First-principles data

formula  symmetry  system  functional  remark  result  experiment
cesium lithium osmium oxide CsLiOsO₄  #82  -  SCAN+rVV10  doubtful  hole mass (harmonic mean over directions) 8.063 m_e  -
Ti-Co-Al compound TiCoAl₅  #123  -  HSE06 hybrid DFT  doubtful: the k-mesh, or the interpolation on it, may be too coarse  density of states within about 0.2 eV of the Fermi level 0.263 states/eV per atom  -
Ni-Au-Cu compound Ni₂AuCu₃  #123  -  OFR2  -  volume 12 Å³ per atom  -
HfSn₃S₆Se₂  #12  -  evGW0@r²SCAN  -  theoretical band gap 1.3 eV  -
tantalum vanadium tungsten carbide TaV₂W₃C₃  #156  -  r2SCAN meta-GGA  -  resistivity at 300 K 17 μΩ cm  -
MgAg₂GeS₄  #82  -  DFT (PBEsol)  -  elastic constant C33 78.78 GPa; elastic constant C44 21.97 GPa; Poisson's ratio (Hill average) 0.377; longitudinal speed of sound in a polycrystal 4.564 km/s; transverse speed of sound in a polycrystal 2.029 km/s; elastic Debye temperature 244.2 K  -
hafnium carbide Hf₄C  #221  -  HSE06 hybrid DFT  -  volume 19 Å³ per atom  -
chalcopyrite CuInS₂  -  -  PET-MAD-S 1.6 (machine-learned potential)  -  mean lattice thermal conductivity at 300 K 6.664 W/(m K); lattice thermal conductivity across the c axis at 300 K 6.364 W/(m K); lattice thermal conductivity along the c axis at 300 K 7.264 W/(m K); mean lattice thermal conductivity at 300 K with a single isotope of each element 6.682 W/(m K)  thermal conductivity = 0.037 W/(cm K) (chalcopyrite)
WZn  P21/m  -  r2SCAN meta-GGA  -  mean distance from the W site to its 14 nearest neighbours 2.863 Å  -
Li₂TlAsI₆  #148  -1% uniaxial strain along [0001]  r2SCAN meta-GGA  -  mean transverse strain 0.177 %  -
BaVO2  R-3m  -  DFT-LDA  not the ground state  density of states within about 0.2 eV of the Fermi level 1.280 states/eV per atom; mean Fermi velocity 1.305 10⁵ m/s; spin polarisation near the Fermi level 77.84 %; largest spin moment on one atom 1.573 μB  -
Pb₂SnSTe₂  #156  -1.6% biaxial strain in the (0001) plane  r2SCAN meta-GGA  -  energy relative to the unstrained cell 4.865 meV/atom; mean in-plane stress, positive in tension -1.252 GPa  -
ordered AlTe₀.₂₅Se₀.₅S₀.₂₅  #6  -  rVV10  -  highest zone-centre vibration of the computed cell 441.5 cm⁻¹  -
Cs2TiF4Cl2  C2/m  +1.6% biaxial strain in the (001) plane, other dimensions held  DSH  -  theoretical smallest direct gap 8.237 eV  -
sodium gold sulfide NaAuS  #63  -  r²SCAN0  -  theoretical smallest direct gap 4.244 eV  -
HP-Bi2O3  P31c  +1.6% biaxial strain in the (0001) plane, other dimensions held  r²SCAN+D4  -  mean electronic relative permittivity 6.150; long-wavelength refractive index (mean over directions) 2.480; birefringence (extraordinary less ordinary index) 0.054  unstrained Bi2O3 (cubic): refractive index = 2.42 (at 589 nm)
Te₅Se₃O₁₆  #6  -  DFT-LDA  doubtful: it includes the strain energy of another functional's geometry  energy of mixing from SeO2 and TeO2 in the P42/mbc structure -7.236 meV/atom  -
ordered IrGa₀.₅Al₀.₅  #123  -  vdW-DF-cx  -  density of states within about 0.2 eV of the Fermi level 0.408 states/eV per atom; mean Fermi velocity 3.390 10⁵ m/s  -
Ti-Pt-Ga compound TiPtGa  #194  -  optB86b-vdW  -  density of states within about 0.2 eV of the Fermi level 0.611 states/eV per atom  -
Nb-Mo-Pt compound NbMo₂Pt  #123  -  DFT (PBEsol)  -  density of states within about 0.2 eV of the Fermi level 1.005 states/eV per atom; mean Fermi velocity 5.189 10⁵ m/s; shear modulus (Hill average) 76.17 GPa; Young's modulus (Hill average) 208.2 GPa; elastic constant C11 315.9 GPa; elastic constant C12 259.5 GPa  -
titanium molybdenum tungsten boride Ti₃Mo₂WB₆  #5  -  HSE06 hybrid DFT  -  volume 10 Å³ per atom  -
Rh-Ir-Ni-Al compound RhIrNi₂Al₄  #25  -  HSEsol  -  theoretical band gap 0.0 eV  -
V  Im-3m  started as bcc  DFT (PBEsol)  -  bulk modulus 198 GPa  bulk modulus = 156 GPa (bcc)
CuIn₃As₂Se₂  #115  -  DFT (PBEsol)  -  shear modulus (Hill average) 23.63 GPa; Young's modulus (Hill average) 62.50 GPa; elastic constant C11 98.69 GPa; elastic constant C12 30.91 GPa; elastic constant C13 48.29 GPa; elastic constant C33 75.49 GPa  -